Simulation summary

TiN(100) (clean surface), reaction SiMe2(C2H4CF3)(NMe2) → C7H15F3NSi* + H* (by C-H scission, on the surface's metal atoms; SiMe2(C2H4CF3)(NMe2) = (dimethylamino)dimethyl(3,3,3-trifluoropropyl)silane), 1.16 nm² supercell, gas pressure 10 Pa
functional: transition-state theory on optB88-vdW//r²SCAN+rVV10
remark: r2SCAN+rVV10 missed its lab check on sticking probabilities
Arrhenius activation energy of the reaction from the adsorbed state at 250 °C: 1.38 eV
log10 of the rate constant from the adsorbed state in s⁻¹ at 250 °C: -1.1
lg(k_rev/s⁻¹), T = 250 °C: 1.5
log10 of the fraction of impinging molecules that react at 250 °C: -9.0

F-terminated amorphous HfO2 (6.7 F nm⁻²), reaction F* + HfCp(NMe2)3 → NMe2* + Hf(C5H5)F(NMe2)2 (HfCp(NMe2)3 = (cyclopentadienyl)tris(dimethylamido)hafnium), 1.19 nm² supercell, gas pressure 10 Pa
functional: transition-state theory on ωB97M-V//r²SCAN+rVV10
remark: r2SCAN+rVV10 missed its lab check on sticking probabilities; one patch of a glass that a learned potential made; the saddle may be that of another motion; the slab has a lower form
Arrhenius activation energy of the reaction from the adsorbed state at 250 °C: 1.15 eV
log10 of the rate constant from the adsorbed state in s⁻¹ at 250 °C: 4.0
lg(k_rev/s⁻¹), T = 250 °C: 7.6
log10 of the fraction of impinging molecules that react at 250 °C: 0.0